DFT results

- Mg4IrPtAl2 (P-6m2): PBEsol K0 99 GPa